Computed values

At the transition-state theory on HSE06-D3(BJ)//r²SCAN+rVV10 level, the etch step (*Si)(*SiH)2SiF + H2O(g) → (*SiH)2SiF(OH) + *SiH (H2O breaking the Si-Si back bond) on Si(110) with a monolayer of H (one on each outermost Si atom) (1.25 nm² cell) (remark: r2SCAN+rVV10 missed its lab check on barriers; a higher saddle may lie on the way) shows a log10 of the rate of crossing the barrier in s⁻¹ (from the gas at 1 Torr, per free site, 25 °C) of -15.9, a log10 of the rate of crossing the barrier in s⁻¹ (from the gas at 1 Torr, per free site, 250 °C) of -8.0, a log10 of the rate of crossing the barrier in s⁻¹ (from the gas at 1 Torr, per free site, 600 °C) of -3.7, a log10 of the rate constant of crossing the barrier in s⁻¹ (from the adsorbed state, 25 °C) of -10.1 and a log10 of the rate constant of crossing the barrier in s⁻¹ (from the adsorbed state, 250 °C) of -1.2.

At the transition-state theory on HSE06-D3(BJ)//r²SCAN+rVV10 with a CCSD(T) cluster correction level, the reaction O-MoCl4* + MeOH → O-MoCl3(OMe)* + HCl (co-reactant's ligand exchange; following O-H* + MoCl5 → O-MoCl4* + HCl; the grafted Mo is bonded to one O of the surface) on OH-terminated α-cristobalite SiO2(101), 4.9 single SiOH/nm² (1.63 nm² cell) (remark: r2SCAN+rVV10 missed its lab check on barriers; the products lie above the transition state; the saddle may be that of another motion) shows a log10 of the rate of crossing the barrier in s⁻¹ (from the gas at 1 Torr, per free site, 200 °C) of 3.1, a log10 of the rate of crossing the barrier in s⁻¹ (from the gas at 1 Torr, per free site, 300 °C) of 2.6, a log10 of the rate of crossing the barrier in s⁻¹ (from the gas at 1 Torr, per free site, 400 °C) of 2.2, a log10 of the rate constant of crossing the barrier in s⁻¹ (from the adsorbed state, 100 °C) of 2.2, a log10 of the rate constant of crossing the barrier in s⁻¹ (from the adsorbed state, 200 °C) of 4.4 and a log10 of the rate constant of crossing the barrier in s⁻¹ (from the adsorbed state, 300 °C) of 5.8.

According to transition-state theory on r²SCAN+rVV10, the reaction Si2H6(g) → SiH3* + SiH3* (dissociative adsorption) at two bonded surface atoms (bare Ge and bare Ge) on otherwise H-terminated Ge(110) (1.36 nm² cell) (remark: this method missed its lab check on barriers) has a log10 of the rate of crossing the barrier in s⁻¹ (from the gas at 1 Torr, per free site, 300 °C) of -2.3, a log10 of the rate of crossing the barrier in s⁻¹ (from the gas at 1 Torr, per free site, 400 °C) of -1.8, a log10 of the rate of crossing the barrier in s⁻¹ (from the gas at 1 Torr, per free site, 500 °C) of -1.3, a log10 of the rate constant of crossing the barrier in s⁻¹ (from the adsorbed state, 300 °C) of 5.0, a log10 of the rate constant of crossing the barrier in s⁻¹ (from the adsorbed state, 400 °C) of 6.0 and a log10 of the rate constant of crossing the barrier in s⁻¹ (from the adsorbed state, 500 °C) of 6.7.

At the transition-state theory on r²SCAN+rVV10 level, the etch step (*Ge)2SiF2 + HF(g) → (*Ge)SiF3 + *GeH (HF breaking the Si-Ge back bond; once the site has reacted with 1 F2) on F-terminated Si0.5Ge0.5(100)-(2×1) surface with one F per dimer atom (at a site where one Si atom starts bonded to F at 1.58, F at 1.59, Ge at 2.37, Ge at 2.37 Å, 1.22 nm² cell) (remark: this method missed its lab check on barriers; one random arrangement of the alloy) shows a log10 of the rate of crossing the barrier in s⁻¹ (from the gas at 1 Torr, per free site, 25 °C) of -10.6, a log10 of the rate of crossing the barrier in s⁻¹ (from the gas at 1 Torr, per free site, 250 °C) of -5.1, a log10 of the rate of crossing the barrier in s⁻¹ (from the gas at 1 Torr, per free site, 600 °C) of -2.0, a log10 of the rate constant of crossing the barrier in s⁻¹ (from the adsorbed state, 25 °C) of -9.1, a log10 of the rate constant of crossing the barrier in s⁻¹ (from the adsorbed state, 250 °C) of 0.0 and a log10 of the rate constant of crossing the barrier in s⁻¹ (from the adsorbed state, 600 °C) of 4.8.